Calculated properties

| crystal | space group | method | result |
|---|---|---|---|
| ScRu5Ga4 | P4/mmm | DFT-r2SCAN | Sc 3d partial density of states at the Fermi level per eV per Sc atom 0.31; Ru 4d partial density of states at the Fermi level per eV per Ru atom 1.51; Ga 4s partial density of states at the Fermi level per eV per Ga atom 0.014; Ga 4p partial density of states at the Fermi level per eV per Ga atom 0.16 |
| BaSrZnAl | R3m | r2SCAN+rVV10 | Ba 5d partial density of states at the Fermi level per eV per Ba atom 0.73; Sr 4d partial density of states at the Fermi level per eV per Sr atom 0.43; Zn 3d partial density of states at the Fermi level per eV per Zn atom 0.011; Al 3p partial density of states at the Fermi level per eV per Al atom 0.69 |